According to optB86b-vdW, a 7-layer stack of WS2 in AbA BcB CaC AbA BcB CaC AbA stacking (sites lettered from the bottom, anions in capitals) (remark: not checked against measurements) has an interlayer gap d between layers 1 and 2 from the bottom, measured between facing atomic planes of 3.068 Å, an interlayer gap d between layers 2 and 3 from the bottom, measured between facing atomic planes of 3.066 Å, an interlayer gap d between layers 3 and 4 from the bottom, measured between facing atomic planes of 3.065 Å, an interlayer gap d between layers 4 and 5 from the bottom, measured between facing atomic planes of 3.065 Å, an interlayer gap d between layers 5 and 6 from the bottom, measured between facing atomic planes of 3.066 Å and an interlayer gap d between layers 6 and 7 from the bottom, measured between facing atomic planes of 3.068 Å.

According to DFT (LDA), a 6-layer stack of MoS2 in AbA BcB AbA BcB AbA BcB stacking (sites lettered from the bottom, anions in capitals) (remark: not checked against measurements) has an interlayer gap d between layers 1 and 2 from the bottom, measured between facing atomic planes of 2.888 Å, an interlayer gap d between layers 2 and 3 from the bottom, measured between facing atomic planes of 2.899 Å, an interlayer gap d between layers 3 and 4 from the bottom, measured between facing atomic planes of 2.901 Å, an interlayer gap d between layers 4 and 5 from the bottom, measured between facing atomic planes of 2.899 Å and an interlayer gap d between layers 5 and 6 from the bottom, measured between facing atomic planes of 2.890 Å.